{"formula": "Ca4TiN4", "sg": "P-1", "xc": "r2SCAN meta-GGA", "G [GPa]": 48.4, "elastic modulus (E) [GPa]": 125, "Poisson's ratio": 0.29, "mass per unit volume [g cm⁻³]": 3.11, "hydrostatic bulk modulus [GPa]": 95.3, "universal anisotropy index A^U": 0.60}
{"formula": "orthorhombic LaMg₁₀Ag₂", "sg": "Fmmm, No. 69", "xc": "r2SCAN meta-GGA", "5d orbital population per La atom (occupied states)": 3.2, "DOS-weighted average of E − E_F over occupied La 5d states [eV]": -1.14, "4f orbital population per La atom (occupied states)": 0.1, "DOS-weighted average of E − E_F over occupied La 4f states [eV]": -0.88, "4d orbital population per Ag atom (occupied states)": 9.9, "DOS-weighted average of E − E_F over occupied Ag 4d states [eV]": -5.18}
{"formula": "tetragonal PtAuAl₂", "sg": "P4mm, No. 99", "xc": "r2SCAN meta-GGA", "DOS at E_F [per eV per atom]": 0.26}
{"formula": "Pd8Se", "sg": "P-62m", "xc": "r2SCAN meta-GGA", "mean atoms-in-molecules (AIM) basin volume for Pd [Å3]": 15.4, "mean atoms-in-molecules (AIM) basin volume for Se [Å3]": 14.8}